When Ge2Pb2Sn in Imm2 is calculated with r2SCAN+SOC, the enthalpy of formation is 0.17 eV per atom.
We ran SCAN+rVV10 on B2Br2O3Sn in P31m and found that its enthalpy of formation is -1.54 eV per atom.
We ran SevenNet-0+D3(BJ) (machine-learned potential) on C2F6O6Se2Zn in R-3 and found that its enthalpy of formation is -1.11 eV per atom.
We ran r2SCAN+SOC on InSnZr in Cmcm and found that its enthalpy of formation is -0.43 eV per atom.
We ran DFT-LDA on S3SbY in P2_1/m (remark: doubtful: it includes the strain energy of another functional's geometry) and found that its enthalpy of formation is -1.28 eV per atom.
When Cu4HfSc6Zr in I4/mmm is calculated with HSE, the enthalpy of formation is -0.17 eV per atom.
When Y2PdTe in R3m is calculated with HSE, the enthalpy of formation is -1.25 eV per atom.
We ran DFT-LDA on In3O6Y in R3 (remark: doubtful: it includes the strain energy of another functional's geometry) and found that its enthalpy of formation is -2.41 eV per atom.
We ran rSCAN on NaSbSe2 in R3m and found that its enthalpy of formation is -0.69 eV per atom.
We ran rVV10 on Cl6Pb2Sn in R-3m and found that its enthalpy of formation is -1.28 eV per atom.
When Cu2InSn3 in P-6m2 is calculated with r2SCAN+SOC, the enthalpy of formation is 0.25 eV per atom.
We ran HSE on Hf5Au in Cmmm and found that its enthalpy of formation is -0.08 eV per atom.
When GaIn4LuN6 in C2/m is calculated with GGA-PBEsol, the enthalpy of formation is -0.19 eV per atom.
When As4Cd2GeSn in I-4 is calculated with PET-MAD-S 1.6 (machine-learned potential), the enthalpy of formation is -0.17 eV per atom.
When dinickel germanide in P-62m is calculated with GGA-PBEsol, the enthalpy of formation is -0.36 eV per atom. Measurements on Ni2Ge (Pnma) find a formation enthalpy of -26.3 kcal/mol, or -0.38 eV/atom (298 K).
When B19 PtTi in Pmma is calculated with r2SCAN+D3(BJ)-ATM+SOC, the enthalpy of formation is -1.00 eV per atom.